Computed values

We ran LAK on r2SCAN geometries on an O atom (bonded to 3 In and 1 Ga; 2.47 Å from the defect) at interstitial H (charge -1; as H on metal; nearest metals In at 1.8 Å, In at 2.0 Å, In at 2.1 Å, Ga at 3.2 Å and In at 3.5 Å) in amorphous In-Ga oxide (In:Ga = 2:1) (remark: such values missed their lab check; a learned potential made the glass; usually not the lowest form at this charge) and found that its C_Q(¹⁷O) is -1.49 MHz.

When an O atom (bonded to 2 In and 1 Ga; 2.77 Å from the defect) at an O vacancy holding two H (charge +2; as one H on metal and a hydroxyl; the missing O was bonded to 2 In and 1 Ga; nearest metals Ga at 1.8 Å, In at 2.0 Å, In at 2.3 Å, In at 3.2 Å and In at 3.5 Å) in amorphous indium gallium zinc oxide with an atomic ratio of In:Ga:Zn = 10:1:1 is calculated with r²SCAN (remark: such values missed their lab check; a learned potential made the glass), the C_Q(¹⁷O) is 4.84 MHz and the electric-field-gradient (EFG) asymmetry η is 0.33.

When an O atom (bonded to 2 Ga and 1 Zn; 3.22 Å from the defect) at interstitial H (charge +1; as a hydroxyl; nearest metals Ga at 2.3 Å, Ga at 2.8 Å, Ga at 2.9 Å, Zn at 2.9 Å and Ga at 3.1 Å) in amorphous Ga-Zn oxide (Ga:Zn = 5:1) is calculated with r²SCAN (remark: such values missed their lab check; a learned potential made the glass), the C_Q(¹⁷O) is 6.00 MHz and the electric-field-gradient (EFG) asymmetry η is 0.35.

We ran LAK on r2SCAN geometries on an O atom (bonded to 1 In and 2 Zn; to 1 In, 1 Ga and 2 Zn without the defect; 3.53 Å from the defect) at an O vacancy holding one H (charge -1; as H on metal; the missing O was bonded to 2 In and 1 Ga; nearest metals In at 1.9 Å, Ga at 1.9 Å, In at 2.4 Å, Zn at 2.6 Å and Zn at 3.3 Å) in amorphous indium gallium zinc oxide with an atomic ratio of In:Ga:Zn = 2:1:3 (remark: such values missed their lab check; a learned potential made the glass; it may ionize in a larger cell; metals trap two of the electrons, and in HSE06 such forms are almost never as stable as charge +1) and found that its C_Q(¹⁷O) is -4.26 MHz.

We ran HSE06 on r2SCAN geometries on an O atom (bonded to 1 In and 2 Ga; 2.60 Å from the defect) at interstitial H (charge -1; as H on metal; nearest metals In at 1.8 Å, In at 2.1 Å, In at 3.1 Å, Ga at 3.3 Å and Ga at 3.3 Å) in amorphous In-Ga oxide (In:Ga = 1:1) (remark: such values missed their lab check; a learned potential made the glass; usually not the lowest form at this charge; includes a lasting rearrangement of the glass) and found that its C_Q(¹⁷O) is 5.51 MHz.

We ran HSE06 on r2SCAN geometries on an O atom (bonded to 4 In; 3.15 Å from the defect) at interstitial H (charge +1; as a hydroxyl; nearest metals In at 2.7 Å, In at 2.8 Å, Zn at 2.8 Å, In at 2.9 Å and In at 3.1 Å) in amorphous indium-zinc oxide (2:1 In:Zn) (remark: such values missed their lab check; a learned potential made the glass) and found that its C_Q(¹⁷O) is 3.01 MHz.

We ran r²SCAN on an O atom (bonded to 1 In and 2 Ga; 3.07 Å from the defect) at interstitial H (charge -1; as a hydroxyl; nearest metals Zn at 2.4 Å, Ga at 2.5 Å, In at 2.6 Å, Zn at 2.7 Å and Zn at 2.7 Å) in amorphous indium gallium zinc oxide with an atomic ratio of In:Ga:Zn = 1:4:1 (remark: such values missed their lab check; a learned potential made the glass; it may ionize in a larger cell; metals trap two of the electrons, and in HSE06 such forms are almost never as stable as charge +1) and found that its C_Q(¹⁷O) is 5.60 MHz and its electric-field-gradient (EFG) asymmetry η is 0.22.

We ran r²SCAN on an O atom (of a hydroxyl; neighbours Zn at 2.04 Å (which has 4 O), In at 2.25 Å (6 O), In at 2.37 Å (6 O); H at 0.969 Å; 0.97 Å from the defect) at interstitial H (charge +1; as a hydroxyl; nearest metals Zn at 2.3 Å, Zn at 2.3 Å, In at 2.5 Å, In at 2.6 Å and In at 2.7 Å) in amorphous indium-zinc oxide (5:1 In:Zn) (remark: such values missed their lab check; a learned potential made the glass) and found that its C_Q(¹⁷O) is -6.02 MHz and its electric-field-gradient (EFG) asymmetry η is 0.31.

We ran HSE06 on r2SCAN geometries on an O atom (neighbours Zn at 1.90 Å (which has 3 O), In at 2.11 Å (5 O), In at 2.14 Å (6 O), In at 2.46 Å (6 O); 2.28 Å from the defect) at an O vacancy (charge +2; the missing O was bonded to 2 In and 1 Zn; nearest metals In at 2.3 Å, Zn at 2.4 Å, In at 2.6 Å, Zn at 2.9 Å and In at 3.1 Å) in amorphous indium gallium zinc oxide with an atomic ratio of In:Ga:Zn = 4:1:1 (remark: such values missed their lab check; a learned potential made the glass; the sign means little, as η is near 1) and found that its C_Q(¹⁷O) is -1.91 MHz and its electric-field-gradient (EFG) asymmetry η is 1.

We ran r2SCAN with semicore states on an O atom (bonded to 2 In, 1 Ga and 1 Zn at 1.90 to 2.39 Å) in amorphous indium gallium zinc oxide with an atomic ratio of In:Ga:Zn = 2:1:2 (melt-quench model no. 5, without defects) (remark: such values missed their lab check; a learned potential made the glass) and found that its C_Q(¹⁷O) is -2.98 MHz.

We ran LAK on r2SCAN geometries on an O atom (of a hydroxyl; neighbours Ga at 2.10 Å (which has 5 O), In at 2.14 Å (5 O), In at 2.33 Å (6 O); H at 0.973 Å; 0.97 Å from the defect) at interstitial H (charge -1; as a hydroxyl; nearest metals Ga at 2.6 Å, In at 2.7 Å, In at 2.8 Å, In at 3.0 Å and In at 3.4 Å) in amorphous indium gallium zinc oxide with an atomic ratio of In:Ga:Zn = 3:2:1 (remark: such values missed their lab check; a learned potential made the glass; it may ionize in a larger cell; metals trap two of the electrons, and in HSE06 such forms are almost never as stable as charge +1) and found that its C_Q(¹⁷O) is -6.76 MHz and its electric-field-gradient (EFG) asymmetry η is 0.40.

When an O atom (bonded to 1 In and 2 Ga; 2.52 Å from the defect) at an O vacancy holding one H (charge -1; as H on metal; the missing O was bonded to 1 In and 2 Ga; nearest metals Ga at 1.3 Å, Ga at 1.8 Å, In at 2.4 Å, Ga at 3.1 Å and Ga at 3.6 Å) in amorphous indium-gallium oxide (1:5 In:Ga) is calculated with LAK on r2SCAN geometries (remark: such values missed their lab check; a learned potential made the glass; the structure isn't a minimum in HSE06; it may ionize in a larger cell; metals trap two of the electrons, and in HSE06 such forms are almost never as stable as charge +1), the C_Q(¹⁷O) is 3.89 MHz.

When an O atom (bonded to 4 In at 2.09 to 2.28 Å) in amorphous indium gallium zinc oxide with an atomic ratio of In:Ga:Zn = 3:1:1 (melt-quench model no. 5, without defects) is calculated with r2SCAN with semicore states (remark: such values missed their lab check; a learned potential made the glass), the C_Q(¹⁷O) is -1.32 MHz.

When an O atom (bonded to 3 Ga; 3.41 Å from the defect) at interstitial H (charge -1; as a hydroxyl; nearest metals Ga at 2.4 Å, Ga at 2.4 Å, Ga at 2.7 Å, Zn at 2.8 Å and Ga at 3.1 Å) in amorphous Ga-Zn oxide (Ga:Zn = 2:1) is calculated with LAK on r2SCAN geometries (remark: such values missed their lab check; a learned potential made the glass; metals trap two of the electrons; includes a lasting rearrangement of the glass), the C_Q(¹⁷O) is 5.73 MHz.

When an O atom (neighbours Ga at 1.89 Å (which has 4 O), Zn at 1.91 Å (3 O), Zn at 2.09 Å (4 O), In at 2.33 Å (4 O); 3.5 Å from the defect) at an O vacancy holding one H (charge -1; as H on metal; the missing O was bonded to 3 In; nearest metals In at 1.7 Å, In at 1.8 Å, In at 2.2 Å, Zn at 3.1 Å and In at 3.2 Å) in non-crystalline InGaZnO4 is calculated with LAK on r2SCAN geometries (remark: such values missed their lab check; a learned potential made the glass; it may ionize in a larger cell; metals trap two of the electrons, and in HSE06 such forms are almost never as stable as charge +1), the C_Q(¹⁷O) is 2.81 MHz and the electric-field-gradient (EFG) asymmetry η is 0.26.

We ran LAK on r2SCAN geometries on an O atom (bonded to 1 Ga and 3 Zn at 1.85 to 2.10 Å) (the 3rd highest in coupling of 3 such) in amorphous Ga-Zn oxide (Ga:Zn = 1:2) (defect-free, quenched sample 7) (remark: such values missed their lab check; a learned potential made the glass) and found that its C_Q(¹⁷O) is -3.38 MHz.

We ran LAK on r2SCAN geometries on an O atom (bonded to 1 Ga and 3 Zn at 1.83 to 2.27 Å) in amorphous gallium-zinc oxide (1:5 Ga:Zn) (melt-quench model no. 6, without defects) (remark: such values missed their lab check; a learned potential made the glass) and found that its C_Q(¹⁷O) is -3.67 MHz.

When an O atom (bonded to 3 In; 2.56 Å from the defect) at interstitial H (charge -1; as a hydroxyl; nearest metals Zn at 2.5 Å, In at 2.6 Å, In at 2.8 Å, Zn at 2.8 Å and In at 3.5 Å) in amorphous In-Zn oxide (In:Zn = 1:1) is calculated with LAK on r2SCAN geometries (remark: such values missed their lab check; a learned potential made the glass; it may ionize in a larger cell; metals trap two of the electrons, and in HSE06 such forms are almost never as stable as charge +1; includes a lasting rearrangement of the glass), the C_Q(¹⁷O) is 5.54 MHz.

When an O atom (bonded to 1 In and 3 Ga; 3.54 Å from the defect) at interstitial H (charge +1; as a hydroxyl; nearest metals Ga at 2.5 Å, In at 2.9 Å, In at 2.9 Å, Ga at 3.0 Å and Ga at 3.2 Å) in amorphous In-Ga oxide (In:Ga = 1:2) is calculated with HSE06 on r2SCAN geometries (remark: such values missed their lab check; a learned potential made the glass; the structure isn't a minimum in HSE06), the C_Q(¹⁷O) is 3.59 MHz.

We ran r²SCAN on an O atom (bonded to 1 In and 3 Zn; 2.98 Å from the defect) at an O vacancy holding two H (charge +2; as one H on metal and a hydroxyl; the missing O was bonded to 2 In and 2 Zn; nearest metals Zn at 1.9 Å, Zn at 1.9 Å, In at 2.6 Å, In at 2.9 Å and Zn at 3.3 Å) in amorphous In-Zn oxide (In:Zn = 1:5) (remark: such values missed their lab check; a learned potential made the glass) and found that its C_Q(¹⁷O) is -3.71 MHz and its electric-field-gradient (EFG) asymmetry η is 0.33.

We ran r²SCAN on an O atom (bonded to 2 Ga and 2 Zn; 3.25 Å from the defect) at an O vacancy (charge +2; the missing O was bonded to 1 Ga and 3 Zn; nearest metals Zn at 1.7 Å, Ga at 2.3 Å, Ga at 2.6 Å, Zn at 2.8 Å and Zn at 2.8 Å) in amorphous In-Ga-Zn oxide (In:Ga:Zn = 1:3:6) (remark: such values missed their lab check; a learned potential made the glass; includes a lasting rearrangement of the glass) and found that its C_Q(¹⁷O) is -2.41 MHz and its electric-field-gradient (EFG) asymmetry η is 0.33.

When an O atom (bonded to 3 In and 1 Zn; 2.72 Å from the defect) at an O vacancy holding one H (charge -1; as H on metal; the missing O was bonded to 1 In and 3 Zn; nearest metals Zn at 1.3 Å, In at 2.0 Å, Zn at 2.1 Å, Zn at 2.3 Å and Zn at 3.1 Å) in amorphous indium-zinc oxide (1:3 In:Zn) is calculated with LAK on r2SCAN geometries (remark: such values missed their lab check; a learned potential made the glass; it may ionize in a larger cell; metals trap two of the electrons, and in HSE06 such forms are almost never as stable as charge +1), the C_Q(¹⁷O) is 1.47 MHz.

We ran LAK on r2SCAN geometries on an O atom (bonded to 3 In and 1 Ga at 1.95 to 2.45 Å) in amorphous indium-gallium oxide (3:1 In:Ga) (melt-quench model no. 7, without defects) (remark: such values missed their lab check; a learned potential made the glass) and found that its C_Q(¹⁷O) is -1.80 MHz.

When an O atom (bonded to 3 In; 2.68 Å from the defect) at an O vacancy (charge +2; the missing O was bonded to 2 In and 2 Zn; nearest metals In at 2.1 Å, Zn at 2.4 Å, In at 2.6 Å, Zn at 2.8 Å and Zn at 2.8 Å) in amorphous indium gallium zinc oxide with an atomic ratio of In:Ga:Zn = 5:1:3 is calculated with r²SCAN (remark: such values missed their lab check; a learned potential made the glass; includes a lasting rearrangement of the glass), the C_Q(¹⁷O) is 4.73 MHz and the electric-field-gradient (EFG) asymmetry η is 0.17.